Simulation summary

CaRh₂Ge₂ in P4/nmm
functional: PBEsol
electronic density of states near the Fermi level (within about 0.4 eV): 0.471 states/eV per atom

Ti2TaMo3 in P3m1, neutral Mo vacancy (next to 3 Mo, 3 Ta and 2 Ti), 36-atom cell
functional: HSE06
electronic density of states near the Fermi level (within about 0.4 eV): 0.792 states/eV per atom

ScZrNi4Al2 in P-6m2
functional: vdW-DF-C09
electronic density of states near the Fermi level (within about 0.4 eV): 0.660 states/eV per atom

Zr₂V₃Al in R-3m
functional: HSE06
electronic density of states near the Fermi level (within about 0.4 eV): 1.156 states/eV per atom

Ti₅Zn₂Ga₅ in C2/m, substitutional tantalum on the titanium site (TaTi) (next to 6 Ga, 2 Ti and 4 Zn), 10% Ta
functional: r²SCAN
electronic density of states near the Fermi level (within about 0.4 eV): 0.526 states/eV per atom

BaSrCo₃O₅ in Imm2
functional: PBEsol
electronic density of states near the Fermi level (within about 0.4 eV): 0.823 states/eV per atom
spin polarization ratio near the Fermi energy: -64.67 %
largest on-site spin moment: 2.234 Bohr magnetons
energy relative to the composition-weighted average of Sr₂Co₃O₅ and Ba₂Co₃O₅ in their Immm forms: 14.01 meV per atom

ordered CoNiSi₁.₅Ge₂.₅ in Cm, neutral vacant germanium site (VGe) (next to 2 Co, 2 Ge, 2 Ni and 5 Si), 36-atom cell
functional: PBEsol
electronic density of states near the Fermi level (within about 0.4 eV): 0.337 states/eV per atom

NiAl in P3m1
functional: rSCAN
electronic density of states near the Fermi level (within about 0.4 eV): 0.623 states/eV per atom

NbW₂MoTe₈ in Pmm2, substitutional iodine on the tellurium site (ITe) (next to 1 Nb and 2 W), 1 in 16
functional: rev-vdW-DF2
remark: doubtful: the average over energy may be far from the value at the Fermi level itself, and can even change the other way
electronic density of states near the Fermi level (within about 0.4 eV): 0.277 states/eV per atom

Nb₂CrMn in P4/mmm, neutral vacant niobium site (VNb), 32-atom cell
functional: HSE06
electronic density of states near the Fermi level (within about 0.4 eV): 0.647 states/eV per atom

body-centered cubic Nb, cerium at a substitutional site (CeNb), 1 in 32
functional: HSE12
electronic density of states near the Fermi level (within about 0.4 eV): 1.045 states/eV per atom

NbRh in P4/mmm, W substituting for Nb, 12.5% W
functional: PBEsol
electronic density of states near the Fermi level (within about 0.4 eV): 0.778 states/eV per atom

TaC in I4/mmm, neutral vacant carbon site (VC), under -1.6% of biaxial strain in the (001) plane, 32-atom cell
functional: r2SCAN+rVV10
electronic density of states near the Fermi level (within about 0.4 eV): 0.293 states/eV per atom

TiRu₅Si₄ in P4/mmm, substitutional arsenic on the silicon site (AsSi) (site 2 of 2), 1 in 16
functional: PBEsol
electronic density of states near the Fermi level (within about 0.4 eV): 0.278 states/eV per atom

NiAl₂O₄ in I4₁/amd, substitutional zinc on the nickel site (ZnNi), 1 in 4
functional: r²SCAN
remark: doubtful: the cells may differ in a second way, such as a distortion that only some of them made, so their differences needn't come from the stated change
electronic density of states near the Fermi level (within about 0.4 eV): 0.103 states/eV per atom
largest on-site spin moment: 1.681 Bohr magnetons

AlB2-type TiB₂, substitutional platinum on the titanium site (PtTi), 1 in 8
functional: optB88-vdW
electronic density of states near the Fermi level (within about 0.4 eV): 0.207 states/eV per atom